Simulation summary

Q: What does one-shot HSE06 on r2SCAN+rVV10 orbitals and geometries give for a free-standing ZrO$_2$ slab (parent phase: polar orthorhombic Pca21, orientation: (001), cation layers: 6) (polar axis c, at -1.5% biaxial strain, with 1 × (OH⁻ added on the positive face and H⁺ added on the negative face) per 26 Å² cell) (remark: this method missed its lab check; sensitive to the arrangement of H; the k-mesh can miss a band edge)?
A: The ionisation energy (from the bulk band edge, polarization's positive face) is 7.46 eV and the ionisation energy (from the bulk band edge, polarization's negative face) is 7.92 eV.

Q: What does rev-vdW-DF2 give for the NH$_3$* + Cl* → NH$_2$* + HCl* step on the (111) surface of Al$_3$Sc with mixed Al/Sc termination?
A: The N-H distance in the transition state (breaking bond) is 1.75 Å, the H-Cl distance in the transition state (forming bond) is 1.39 Å, the magnitude of the transition state's imaginary frequency (rigid slab) is 183 cm-1, the net Bader charge on the adsorbate in the transition state is -0.88 e and the zero-point correction to the forward barrier is -0.14 eV.

Task: estimate the TASK result for H-decorated O vacancy near the interface of amorphous HfO$_2$ on amorphous InGaZnO$_4$ (2.4 Å into the amorphous InGaZnO4 from interface 1) (remark: one site in one model; the glass itself may hold the carrier; the passivant doesn't stay bonded at the defect; includes a wider rearrangement of the stack; its depth differs with its charge; the same calculation in HSE06 missed its lab check).
Answer: transition level above valence band of amorphous InGaZnO4 (+3/+1) 2.30 eV

Q: What does r2SCAN+rVV10 give for wurtzite ZnO with Mg on 4.17% of the cation sites (stress-free, one quasi-random Zn46Mg2O48 cell) (remark: not checked against measurements)?
A: The longitudinal sound speed along c at open circuit is 6.54 km/s.

Q: What does optB88-vdW//r2SCAN+rVV10 give for tricarbonyl(1,3-cyclohexadiene)ruthenium adsorbed on a full inhibitor layer of bis(dimethylamino)dimethylsilane (bound by SiMe2(NMe2)2 → SiC4H12N* + C2H6N*; 1.1 per nm²) on clean TiN(100) (1.78 nm² cell) (remark: not checked against measurements)?
A: The molecular adsorption energy (negative if bound) is -0.82 eV.

Q: What does scalar-relativistic MP2 give for an isolated pair of neutral Mg and Cr atoms (lowest electronic state found, head-on collision, by centre-of-mass energy) (remark: not checked against measurements)?
A: The distance of closest approach (at 1000 eV) is 0.4222 Å and the distance of closest approach (at 3000 eV) is 0.2726 Å.

Q: What does HSE06 give for Cu replacing Ga in β-Ga$_2$O$_3$ (on the Ga site with 6 O neighbours at a mean 2.00 Å, net spin 3 μB at charge +1 and 2 μB at charge 0) (remark: the host also self-traps holes; such energies were too low in their lab check)?
A: The vertical photoionization energy (hole release from charge +1) is 1.58 eV.

Q: What does LDA give for wurtzite-structure AlN containing 12.5 at.% magnesium and 12.5 at.% titanium relative to total cations (stress-free, one quasi-random Al36Mg6Ti6N48 cell, uniform polarization reversal through the layered hexagonal structure) (remark: not checked against measurements)?
A: The switching barrier is 79.1 meV per formula unit, the energy of the reversed state relative to the start, with the dopants left in place is -3.6 meV per formula unit and the spontaneous polarization (half the charge switched along c) is 126.5 μC/cm².

Q: What does TASK on r2SCAN geometries give for bulk InAs (F-43m) in which 1.56% of the indium sites are occupied by tin (impurity density 2.8×10²⁰ cm⁻³) (periodic array of neutral dopants, at the undoped r2SCAN+rVV10 lattice, no spin-orbit coupling) (remark: not checked against measurements)?
A: The calculated band gap of the undoped host is 0.655 eV.

Q: What does RPBE give for C at the asymmetric 33.6° grain boundary (-2 -13 5)/(-3 -3 2) (Σ33) in bcc Mo (lowest arrangement found, 1.43 solute atoms per nm²) (remark: not checked against measurements)?
A: The segregation energy from its most stable site in bulk Mo (negative if bound) (mean per solute atom) is -2.16 eV.

Task: estimate the HSE06 result for N-decorated O vacancy near the interface of amorphous HfO$_2$ on amorphous InGa$_3$Zn$_2$O$_8$ (6.3 Å into the amorphous InGa3Zn2O8 from interface 1) (remark: one site in one model; shallow levels aren't counted).
Answer: stable charge with the Fermi level at the VBM of amorphous InGa3Zn2O8 1 e and stable charge with the Fermi level at the CBM of amorphous InGa3Zn2O8 -1 e

Task: estimate the scalar-relativistic r2SCAN result for an isolated pair of neutral Ge and Re atoms (lowest electronic state found, relative to the separate atoms) (remark: not checked against measurements; lacks spin-orbit coupling, which matters here).
Answer: interaction energy (1 Å apart) 179.1 eV, interaction energy (1.1 Å apart) 112.8 eV, interaction energy (1.2 Å apart) 71.92 eV, interaction energy (1.3 Å apart) 45.77 eV, interaction energy (1.4 Å apart) 28.49 eV and interaction energy (1.5 Å apart) 17.22 eV